First-principles data

formula	space group	system	functional	remark	result
cesium gallium sulfide (CsGaS2)	R-3m, no. 166	-	DFT-PBEsol	-	formation enthalpy -0.83 eV/atom
rubidium sodium silver selenide (RbNaAg2Se2)	P-3m1, no. 164	on the lattice of KNaAg2Se2	DFT-HSE06	-	calculated direct gap E_g,dir 1.019 eV
In4Ga3P2As5	R3m, no. 160	-	DFT-HSE06	-	calculated direct gap E_g,dir 0.471 eV
AgCd2GaTe4	I-42m	-0.5% biaxial strain in the (001) plane	MS1	-	volume 32.5 Å³ per atom
AcBr2I	Cmcm	+2% uniaxial strain along [010]	DFT-r2SCAN	-	volume 35.3 Å³ per atom
magnesium zinc sulfide (MgZn2S3)	Cmc21, no. 36	-	DFT-PBEsol	-	calculated energy band gap 2.45 eV
strontium tin sulfide (SrSnS2)	Pm, no. 6	-	PET-OMat-S (machine-learned potential)	without LO-TO splitting	highest-frequency Γ mode without LO–TO splitting 201 cm-1
calcium gold antimonide (CaAuSb)	P63mc, no. 186	-	sX-LDA	-	DOS within ~0.2 eV of E_F 0.044 states/eV per atom